First-principles data

Q: What does PET-OMat-S (machine-learned potential) give for LaTiNi2Ge2 [P-3m1] (+2% (0001) biaxial strain)?
A: The volume is 18 Å³ per atom.